Simulation summary

formula & symmetry & theory & result \\
\hline
Cs3ErF6 & C2/m & DFT-r2SCAN & effective mass of holes in a direction inclined at 17° to [101] 4.2 m_0; effective mass of holes in a direction inclined at 16° to [10−1] 12 m_0; hole mass along the b-axis 14 m_0 \\
Cs2Sc2NpS6 & C2/m & r²SCAN+rVV10 & hole mass along the b-axis 3.7 m_0; hole effective mass along a 7.7 m_0 \\
NpSb2O6 & C2/m & r²SCAN+rVV10 & effective mass of holes in a direction inclined at 22° to [10−1] 0.79 m_0; hole mass along the b-axis 1.3 m_0; effective mass of holes in a direction inclined at 29° to [101] 2.5 m_0 \\
ordered Rb1.5Na0.5NpTe3 & C2/m & r²SCAN+rVV10 & effective mass of holes at 8° to the bc-plane normal 6.8 m_0; hole band mass in a direction inclined at 8° to [001] 9.1 m_0; hole mass along the b-axis 10 m_0 \\
Bi2SeSI2 & Pm & r²SCAN+rVV10 & effective mass of holes in a direction inclined at 5° to [101] 1.0 m_0; hole mass along the b-axis 1.7 m_0; effective mass of holes in a direction inclined at 11° to [10−1] 2.8 m_0 \\
Ca10(PO4)6Se & P-3 & DFT-r2SCAN & ab-plane hole mass 11 m_0 \\
BaBi6O4(PO4)4 & P-1 & DFT-r2SCAN & effective mass of holes at 14° to the bc-plane normal 2.6 m_0; effective mass of holes in a direction inclined at 7° to [011] 6.3 m_0; effective mass of holes in a direction inclined at 14° to [01−1] 9.8 m_0 \\
ordered In0.5Al0.5S & C2/m & r²SCAN+rVV10 & mh at 2° to the (001) plane normal 0.51 m_0; effective mass of holes at 2° to the a-axis 1.1 m_0; hole mass along the b-axis 4.8 m_0 \\
HgICl2 & P-1 & r²SCAN+rVV10 & hole effective mass along a 0.035 m_0; effective mass of holes in a direction inclined at 20° to [01−1] 17 m_0; effective mass of holes in a direction inclined at 10° to [011] 22 m_0 \\
RbZnBP2O8 & P-1 & DFT-r2SCAN & effective mass of holes in a direction inclined at 13° to [01−1] 17 m_0; effective mass of holes in a direction inclined at 3° to [111] 19 m_0; effective mass of holes in a direction inclined at 13° to [1−1−1] 25 m_0 \\
Pb3In2Br8 & C2/m & r²SCAN+rVV10 & mh at 20° to the (001) plane normal 0.41 m_0; hole mass along the b-axis 2.8 m_0; m*h (∥ [10−1]) 3.7 m_0 \\
CaSc2Te4 & Imma & r²SCAN+rVV10 & hole mass along the b-axis 0.39 m_0; hole effective mass along c 0.52 m_0; hole effective mass along a 0.60 m_0 \\
GaSCl & Pmn21 & r²SCAN+rVV10 & hole effective mass along a 0.88 m_0; hole effective mass along c 2.9 m_0; hole mass along the b-axis 20 m_0 \\
CsAgBr6 & P-1 & r²SCAN+rVV10 & hole effective mass mh* at 18° from the b* axis 1.4 m_0; effective mass of holes in a direction inclined at 15° to [101] 2.8 m_0; effective mass of holes in a direction inclined at 15° to [10−1] 3.3 m_0 \\
NaLi2LaCl6 & R3 & DFT-r2SCAN & ab-plane hole mass 13 m_0; hole effective mass along c 4.0 m_0 \\
BaZrSeS2 & P4/mmm & r²SCAN+rVV10 & ab-plane hole mass 0.62 m_0; hole effective mass along c 2.6 m_0 \\